DFT results

With rev-vdW-DF2 with HSE06 band edges, we obtain for the argon interstitial (Ar_{i}) in ordered inverse spinel zinc orthostannate (P4122, no. 91) (each chemical potential set to the energy per atom of the pure element) (remark: a lower state may be missing; not checked against measurements) a formation energy (EF = Eg/2) of 5.71 eV and a q minimizing the formation energy E_f(q) at EF = Eg/2 above the VBM of 0.00 e. With r²SCAN with HSE06 band edges, we obtain for the nitrogen interstitial (N_{i}) in rhombohedral LAO (under the most favourable growth conditions for the dopant, Δμ_N = -1.03 eV relative to the elemental phase) (remark: a lower state may be missing; not checked against measurements) a formation energy (EF = Eg/2) of 6.87 eV.